Simulation summary

compound, symmetry, functional, remark, formation energy [eV/atom]
tetragonal Cr2RhAu5, I4/mmm, rVV10, doubtful: it includes the strain energy of another functional's geometry, 0.13
ZrGe2S5Te, Cm, rVV10, -, -0.62
triclinic K3H3Br2ClI3, P1, GGA-PBEsol, -, -1.03
BaBiO2I, I4mm, GGA-PBEsol, -, -1.86
BaRhO2, Cmcm, HSE, doubtful: it includes the strain energy of another functional's geometry, -1.77
tetragonal Zr2FeHg, P4/mmm, r²SCAN, -, -0.17
rhombohedral Ga3Al4P7, R3m, PET-MAD-S 1.6+D3(BJ) (machine-learned potential), -, -0.63
tetragonal Sc3Zn2In, P4/mmm, SevenNet-0 (machine-learned potential), -, -0.43